r2SCAN predicts that Mn2FeAl3 in P4/mmm has an enthalpy of formation of -0.28 eV per atom.
r2SCAN+U predicts that monoclinic WO3 in P21/c has an enthalpy of formation of -2.20 eV per atom. Experiment gives it a formation enthalpy of -843.4 kJ/mol.
HSE06 predicts that CaCeO₈V₂ in I4̄m2 has an enthalpy of formation of -2.92 eV per atom.
r2SCAN+rVV10 gives AgI₄K₅ in I4/mmm an enthalpy of formation of -1.29 eV per atom.
r2SCAN predicts that Cu₂Ge in P6₃/mmc has an enthalpy of formation of 0.16 eV per atom.
r2SCAN gives CHf₆N₂ in P3̄1m an enthalpy of formation of -1.16 eV per atom.
r2SCAN gives Ba₆O₅ in C2/m an enthalpy of formation of -2.45 eV per atom.
r2SCAN gives L21 Au₂HfIn an enthalpy of formation of -0.44 eV per atom.
r2SCAN+rVV10 gives As₄Se₈Si in F4̄3m an enthalpy of formation of -0.17 eV per atom.
r2SCAN gives CGaHf₃ in Cmcm an enthalpy of formation of -0.77 eV per atom.
r2SCAN gives Ca2PrSi4 in Immm an enthalpy of formation of -0.62 eV per atom.
HSE06 gives Ag₂BaO₂ in I4₁/amd an enthalpy of formation of -1.13 eV per atom.
r2SCAN+U predicts that Ca3Fe2Re2O12 in P1 has an enthalpy of formation of -2.35 eV per atom.
r2SCAN+rVV10 gives Cd₂CuInSe₄ in Cm an enthalpy of formation of -0.60 eV per atom.
r2SCAN predicts that Hf₂IrN₂ in I4/mmm has an enthalpy of formation of -1.61 eV per atom.
HSEsol gives BIBO (bismuth triborate) an enthalpy of formation of -2.27 eV per atom.
r2SCAN+rVV10 gives Cu2Al2Te3Se in C2 an enthalpy of formation of -0.47 eV per atom.
r2SCAN+rVV10 predicts that PbFCl-type lanthanum fluorosulfide has an enthalpy of formation of -3.50 eV per atom.
r2SCAN+rVV10 predicts that Ir₅Ta in P4/mmm has an enthalpy of formation of -0.45 eV per atom.
r2SCAN+rVV10 gives FePd₇ in I4/mmm an enthalpy of formation of -0.10 eV per atom.
r2SCAN predicts that D03 Fe₃Ga in Fm3̄m has an enthalpy of formation of -0.06 eV per atom.
r2SCAN+U gives Ca2Co3O8 in P-1 an enthalpy of formation of -1.74 eV per atom.
r2SCAN predicts that ordered GaAl₂O₅ in Pnnm has an enthalpy of formation of -2.61 eV per atom.
r2SCAN+rVV10 predicts that P₆Sb₄Se₁₈ in P2₁/c has an enthalpy of formation of -0.18 eV per atom.